Computed values

r²SCAN+rVV10 gives the band of the O-H stretch of hydrogen-bonded OH bonded to Si (one mode per cell) at the reacting site before the step O-MoCl4* + BEt3 → O-MoEtCl3* + BEt2Cl (earlier: MoCl5 binds at O-H and loses Cl as HCl) on α-cristobalite SiO2(101) surface with 4.9 single silanol groups per nm² (computational cell 1.6 nm² in area) (remark: not checked against measurements) an out-of-plane IR intensity per cell of 79 km/mol.